[r2SCAN] BaPtCuGa₅ in Imm2: Bader volume averaged over Ba sites = 25.4 Å³, Bader volume averaged over Pt sites = 24.3 Å³, Bader volume averaged over Cu sites = 16.2 Å³, Bader volume averaged over Ga sites = 17.7 Å³
[r2SCAN] Ru₂Rh₃Pt₃ in Immm: Bader volume averaged over Ru sites = 13.0 Å³, Bader volume averaged over Rh sites = 13.5 Å³, Bader volume averaged over Pt sites = 15.7 Å³
[r2SCAN] FeSi-type RhSi: Bader volume averaged over Rh sites = 15.4 Å³, Bader volume averaged over Si sites = 10.2 Å³
[r2SCAN] ScMg₃Au₂ in Pmc2₁: Bader volume averaged over Sc sites = 12.5 Å³, Bader volume averaged over Mg sites = 7.0 Å³, Bader volume averaged over Au sites = 42.7 Å³
[r2SCAN] CaPdPtAl₅ in Imm2: Bader volume averaged over Ca sites = 14.4 Å³, Bader volume averaged over Pd sites = 34.9 Å³, Bader volume averaged over Pt sites = 38.8 Å³, Bader volume averaged over Al sites = 11.5 Å³
[r²SCAN+rVV10] Ba₃AlP₃ in P2₁/c: Bader volume averaged over Ba sites = 28.9 Å³, Bader volume averaged over Al sites = 6.8 Å³, Bader volume averaged over P sites = 39.6 Å³
[r²SCAN+U] MgTiO(BO₃) in P2₁/c: Bader volume averaged over Mg sites = 4.7 Å³, Bader volume averaged over Ti sites = 8.3 Å³, Bader volume averaged over B sites = 1.5 Å³, Bader volume averaged over O sites = 13.7 Å³
[r2SCAN] Sr₂TiRh₄As₃ in P-4m2: Bader volume averaged over Sr sites = 17.1 Å³, Bader volume averaged over Ti sites = 11.6 Å³, Bader volume averaged over Rh sites = 20.3 Å³, Bader volume averaged over As sites = 19.6 Å³
[r2SCAN] TlInRe₂O₈ in P-3m1: Bader volume averaged over Tl sites = 28.8 Å³, Bader volume averaged over In sites = 30.1 Å³, Bader volume averaged over Re sites = 12.2 Å³, Bader volume averaged over O sites = 19.0 Å³
[r2SCAN] TiPtZn in P63/mmc: Bader volume averaged over Ti sites = 10.3 Å³, Bader volume averaged over Pt sites = 22.1 Å³, Bader volume averaged over Zn sites = 12.0 Å³
[r2SCAN] SrMgRhCu in R3m: Bader volume averaged over Sr sites = 21.8 Å³, Bader volume averaged over Mg sites = 8.1 Å³, Bader volume averaged over Rh sites = 35.6 Å³, Bader volume averaged over Cu sites = 25.0 Å³
[r2SCAN] Sr4CuAg3 in Pmm2: Bader volume averaged over Sr sites = 23.6 Å³, Bader volume averaged over Cu sites = 34.6 Å³, Bader volume averaged over Ag sites = 39.2 Å³